According to PBEsol, the point defect Cu$_\text{Mg}$ (4-fold site) in orthorhombic Mg$_2$SiO$_4$ (magnesium orthosilicate) (space group Cmc2$_1$, No. 36) (site fraction 1/20) (remark: doubtful) has a calculated widest band gap in the vicinity of the Fermi level of 2.739 eV. In the lab, undoped Mg2SiO4 (forsterite, Pnma) shows a band gap of 8.4 eV (single crystal).
According to HSE06, a selenium atom occupying an oxygen lattice site in Ba2 La1 O6 Ru1 (space group R-3) (site fraction 1/18) (remark: not the ground state) has a calculated widest band gap in the vicinity of the Fermi level of 1.463 eV, a calculated E$_{LUMO}$ − E$_{HOMO}$ of 1.463 eV, a net spin magnetic moment per cell of 9 μB and a max. atomic spin moment m$_s$ of 1.868 μB.
According to M11, Zr3SiO8 (space group I-42m) has a calculated widest band gap in the vicinity of the Fermi level of 11.30 eV and a calculated E$_{LUMO}$ − E$_{HOMO}$ of 11.30 eV.
At the HSE06 level, tetragonal Mg$_2$ZrO$_4$ (space group I4$_1$/amd, No. 141) shows a calculated widest band gap in the vicinity of the Fermi level of 6.216 eV and a calculated E$_{LUMO}$ − E$_{HOMO}$ of 6.216 eV.
According to DD-RSH-CAM, the point defect Se$_\text{S}$ (site 1 of 7) in orthorhombic Cd$_4$Zn$_3$S$_7$ (space group Imm2, No. 44) (14.3% Se substitution) has a calculated widest band gap in the vicinity of the Fermi level of 2.489 eV and a calculated E$_{LUMO}$ − E$_{HOMO}$ of 2.489 eV.
According to HSE06, P substituting for C (next to 1 H) in ZnC4H2O4 (space group C2/c) (6.25% P) (remark: doubtful) has a calculated widest band gap in the vicinity of the Fermi level of 2.252 eV.
At the r2SCAN level, B5P2As2Sb (space group R3m) shows a calculated widest band gap in the vicinity of the Fermi level of 0.472 eV and a calculated E$_{LUMO}$ − E$_{HOMO}$ of 0.472 eV.
According to r2SCAN+D3(BJ), Mg substituting for Ag in AgAuGa2Se4 (space group I-4) (1 in 5) has a calculated widest band gap in the vicinity of the Fermi level of 0.355 eV and a calculated E$_{LUMO}$ − E$_{HOMO}$ of 0.000 eV.